{"compound": "GaBNP", "space_group": "P3m1", "system": "(101̄0) plane strained biaxially by -4.5%, remaining dimensions unchanged", "method": "vdW-DF-cx", "calculated energy band gap [eV]": 0.59}
{"compound": "Ti₃S₂Se₃Te", "space_group": "P3m1", "method": "HSE12s+SOC", "calculated energy band gap [eV]": 0.00}
{"compound": "SrZnInGe2", "space_group": "Imm2", "method": "r2SCAN", "calculated energy band gap [eV]": 0.00}
{"compound": "ordered In₀.₅Ga₀.₅Te", "space_group": "P3m1", "system": "+2.4% (0001) biaxial strain", "method": "HSE06+D3(BJ)", "calculated energy band gap [eV]": 0.40}
{"compound": "Zr2TaRu6Al3", "space_group": "Cmmm", "system": "on the lattice of Zr2TaRu6In3", "method": "HSE12s", "calculated energy band gap [eV]": 0.00}
{"compound": "MgLaAl₂", "space_group": "P4/mmm", "method": "optPBE-vdW", "calculated energy band gap [eV]": 0.00}
{"compound": "SiO2", "space_group": "P21/c", "system": "+1.5% biaxial strain in the (100) plane, other dimensions held", "experiment": "unstrained SiO2 (phase not stated): band gap 9.0 eV (300 K)", "method": "DD-r2SCANH", "calculated energy band gap [eV]": 10.50}
{"compound": "SrTiSi₂O₇", "space_group": "Cmcm", "system": "uniaxial ε_[001] = +1.5%, ε_⊥ = 0", "method": "evGW0@r2SCAN", "calculated energy band gap [eV]": 7.57}